Computed values

With HSE06, we obtain for iridium on the aluminum site in α-aluminum(III) oxide (charge +3, spin 3/2, about C3 symmetry, nucleus: Ir with 6 O at 1.87 to 1.94 Å, part of the defect and with the most spin) (remark: transition-metal guests' couplings missed their lab check; much of the isotropic part may be the PAW potential's error; the PAW potential made test molecules' isotropic parts too large; the orbital term is left out, and may be large; the isotropic part lacks core polarization; in a test radical the isotropic part was over 25% off the all-electron value) a principal ¹⁹³Ir hyperfine value (smallest in size) of -71.6 MHz, a principal ¹⁹³Ir hyperfine value (middle in size) of -71.6 MHz and a principal ¹⁹³Ir hyperfine value (largest in size) of -71.6 MHz.